At the transition-state theory on HSE06-D3(BJ)//r²SCAN+rVV10 with a ωB97M-V cluster correction level, the etch step (*Si)3SiF + MeOH(g) → (*Si)3Si(OCH3) + HF(g) (MeOH replacing F) on Si(111), with one F on each top Si atom (1.15 nm² cell) (remark: r2SCAN+rVV10 missed its lab check on barriers) shows a common logarithm of the rate in s⁻¹ per empty site for crossing the barrier from the gas at 1 Torr and 25 °C of -9.1, a common logarithm of the rate in s⁻¹ per empty site for crossing the barrier from the gas at 1 Torr and 250 °C of -4.7, a common logarithm of the rate in s⁻¹ per empty site for crossing the barrier from the gas at 1 Torr and 600 °C of -2.3, a decadic logarithm of the barrier-crossing rate constant in s⁻¹ from the adsorbed state at 25 °C of -1.8, a decadic logarithm of the barrier-crossing rate constant in s⁻¹ from the adsorbed state at 250 °C of 4.3 and a decadic logarithm of the barrier-crossing rate constant in s⁻¹ from the adsorbed state at 600 °C of 7.5. According to transition-state theory on rev-vdW-DF2//r²SCAN+rVV10, the etch step (*CH2)SiF2(CH3) + H2O(g) → *CH3 + SiF2(CH3)(OH)(g) (H2O breaking the last Si-C back bond) on OH-terminated SiO2(101) (α-cristobalite, single silanols, 4.9 OH nm⁻²) (1.63 nm² surface cell) (remark: r2SCAN+rVV10 missed its lab check on barriers) has a common logarithm of the rate in s⁻¹ per empty site for crossing the barrier from the gas at 1 Torr and 25 °C of -23.8, a common logarithm of the rate in s⁻¹ per empty site for crossing the barrier from the gas at 1 Torr and 250 °C of -13.0, a common logarithm of the rate in s⁻¹ per empty site for crossing the barrier from the gas at 1 Torr and 600 °C of -7.2, a decadic logarithm of the barrier-crossing rate constant in s⁻¹ from the adsorbed state at 25 °C of -22.4, a decadic logarithm of the barrier-crossing rate constant in s⁻¹ from the adsorbed state at 250 °C of -7.6 and a decadic logarithm of the barrier-crossing rate constant in s⁻¹ from the adsorbed state at 600 °C of 0.3. At the transition-state theory on HSE06-D3(BJ)//r²SCAN+rVV10 with a ωB97M-V cluster correction level, the etch step (*Ge)2(*GeH)Si(OH) + HBr(g) → (*Ge)2(*GeH)SiBr + H2O(g) (HBr replacing OH) on Si0.5Ge0.5(100), with OH on each dimer's Si and H on its Ge, on alternate sides of the row (at the Si that starts bonded to O at 1.66, Ge at 2.39, Ge at 2.39 and Ge at 2.46 Å, whose 1.66 Å bond breaks, 1.22 nm² cell) (remark: r2SCAN+rVV10 missed its lab check on barriers; one random arrangement of the alloy) shows a common logarithm of the rate in s⁻¹ per empty site for crossing the barrier from the gas at 1 Torr and 25 °C of -4.4, a common logarithm of the rate in s⁻¹ per empty site for crossing the barrier from the gas at 1 Torr and 250 °C of -1.6, a common logarithm of the rate in s⁻¹ per empty site for crossing the barrier from the gas at 1 Torr and 600 °C of -0.1, a decadic logarithm of the barrier-crossing rate constant in s⁻¹ from the adsorbed state at 25 °C of -0.1, a decadic logarithm of the barrier-crossing rate constant in s⁻¹ from the adsorbed state at 250 °C of 5.2 and a decadic logarithm of the barrier-crossing rate constant in s⁻¹ from the adsorbed state at 600 °C of 8.0.